DFT results

* Ca2SnS3 (Immm): PBEsol shear sound speed (polycrystalline) 3.147 km s⁻¹, elastic Debye temperature θ_D 366.0 K
* Ta2Nb2Co4Si3Ge (I-42m): PET-OMat-S (machine-learned potential) shear sound speed (polycrystalline) 3.329 km s⁻¹, elastic Debye temperature θ_D 447.6 K
* RbK2YI6 (R-3): PBEsol shear sound speed (polycrystalline) 1.003 km s⁻¹, elastic Debye temperature θ_D 92.33 K
* Au3TaSe2Te2 (Cmm2): r2SCAN shear sound speed (polycrystalline) 1.419 km s⁻¹, elastic Debye temperature θ_D 152.2 K
* Cs2RbGaF6 (C2/m): PBEsol shear sound speed (polycrystalline) 1.752 km s⁻¹, elastic Debye temperature θ_D 219.1 K
* Sc2SnSeS3 (Cm): PBEsol shear sound speed (polycrystalline) 2.599 km s⁻¹, elastic Debye temperature θ_D 300.5 K
* MgH2 (Pnma): r2SCAN shear sound speed (polycrystalline) 3.978 km s⁻¹, elastic Debye temperature θ_D 660.1 K
* NbAgCo3Ni (R3m): MACE-MPA-0 (machine-learned potential) shear sound speed (polycrystalline) 3.051 km s⁻¹, elastic Debye temperature θ_D 434.0 K
* Ba4Cd2Bi3As (Cm): PBEsol shear sound speed (polycrystalline) 1.574 km s⁻¹, elastic Debye temperature θ_D 157.2 K
* Ge3C (R3m): PBEsol shear sound speed (polycrystalline) 2.983 km s⁻¹, elastic Debye temperature θ_D 383.7 K
* B3PAsSb (P3m1): r2SCAN shear sound speed (polycrystalline) 4.945 km s⁻¹, elastic Debye temperature θ_D 663.6 K
* NbMoPt6Zn4 (I4/mmm): PET-MAD-S 1.6 (machine-learned potential) shear sound speed (polycrystalline) 2.215 km s⁻¹, elastic Debye temperature θ_D 301.2 K
* InGa3Al4As8 (R3m): PBEsol shear sound speed (polycrystalline) 2.899 km s⁻¹, elastic Debye temperature θ_D 335.5 K
* NaLiTiF6 (P312): PBEsol shear sound speed (polycrystalline) 2.941 km s⁻¹, elastic Debye temperature θ_D 431.3 K
* Ni3Au3Ag2 (Fmm2): EAM (force field) shear sound speed (polycrystalline) 1.578 km s⁻¹, elastic Debye temperature θ_D 215.5 K
* Mg3Mn2FePt6 (Cmmm): MACE-MPA-0 (machine-learned potential) (remark: not the ground state) shear sound speed (polycrystalline) 2.109 km s⁻¹, elastic Debye temperature θ_D 283.8 K